At the DFT-r2SCAN level, L10 CuNi (remark: without LO-TO splitting) shows a highest phonon wavenumber at q = 0 (without LO–TO splitting) of 287 cm⁻¹.
According to r2SCAN+rVV10, ordered SnS0.5Se0.5 (Pmn2_1, No. 31) (remark: without LO-TO splitting) has a highest phonon wavenumber at q = 0 (without LO–TO splitting) of 264 cm⁻¹.
According to MACE-MPA-0 (machine-learned potential), AlBi2O6Ru (P4/mmm, No. 123) (remark: without LO-TO splitting) has a highest phonon wavenumber at q = 0 (without LO–TO splitting) of 688 cm⁻¹.
According to MACE-MPA-0 (machine-learned potential), Cu4P10Pb (R3m, No. 160) (remark: without LO-TO splitting) has a highest phonon wavenumber at q = 0 (without LO–TO splitting) of 384 cm⁻¹.
According to DFT-PBEsol, luzonite-type In0.75Ga0.25As (P-43m, No. 215) (remark: doubtful; without LO-TO splitting) has a highest phonon wavenumber at q = 0 (without LO–TO splitting) of 224 cm⁻¹.
According to MACE-MPA-0 (machine-learned potential), GaAlCO (P3m1) (+3.6% uniaxial strain along [0001], other dimensions held) (remark: doubtful: it relaxed to a cell whose proportions differ from the given one's by over 8%; without LO-TO splitting) has a highest phonon wavenumber at q = 0 (without LO–TO splitting) of 642 cm⁻¹.
At the DFT-PBE level, C2HfNb (P-6m2, No. 187) (remark: without LO-TO splitting) shows a highest phonon wavenumber at q = 0 (without LO–TO splitting) of 656 cm⁻¹.
At the DFT-PBE level, chalcopyrite MgP2Si (I-42d, No. 122) (remark: without LO-TO splitting) shows a highest phonon wavenumber at q = 0 (without LO–TO splitting) of 465 cm⁻¹.
At the DFT (LDA) level, As2In3P (P3m1, No. 156) (+2% uniaxial strain along [0001]) (remark: without LO-TO splitting) shows a highest phonon wavenumber at q = 0 (without LO–TO splitting) of 309 cm⁻¹.
At the PET-MAD-S 1.6 (machine-learned potential) level, ordered Ta0.5Nb0.5P (Imm2, No. 44) (remark: without LO-TO splitting) shows a highest phonon wavenumber at q = 0 (without LO–TO splitting) of 377 cm⁻¹.
At the PET-OMAD-S (machine-learned potential) level, ordered YIn0.5Al0.5N2 (P2/m, No. 10) (remark: without LO-TO splitting) shows a highest phonon wavenumber at q = 0 (without LO–TO splitting) of 622 cm⁻¹.
At the rev-vdW-DF2 level, BSb (P-6m2, No. 187) (remark: without LO-TO splitting) shows a highest phonon wavenumber at q = 0 (without LO–TO splitting) of 715 cm⁻¹.
According to DFT (LDA), S3Sb2 (R-3m, No. 166) (remark: without LO-TO splitting) has a highest phonon wavenumber at q = 0 (without LO–TO splitting) of 292 cm⁻¹.
According to MACE-MPA-0 (machine-learned potential), C (Fd-3m) (remark: without LO-TO splitting) has a highest phonon wavenumber at q = 0 (without LO–TO splitting) of 1161 cm⁻¹. Measurements on C (Fd-3m) find a highest zone-centre phonon of 1332 cm⁻¹ (diamond, single crystal, Raman).
According to SevenNet-0 (machine-learned potential), ordered AuCl0.75Br0.25 (P4/mmm, No. 123) (remark: without LO-TO splitting) has a highest phonon wavenumber at q = 0 (without LO–TO splitting) of 180 cm⁻¹.
At the DFT-PBEsol level, AuPt (P-6m2, No. 187) (+2.25% biaxial strain in the (0001) plane) (remark: without LO-TO splitting) shows a highest phonon wavenumber at q = 0 (without LO–TO splitting) of 171 cm⁻¹.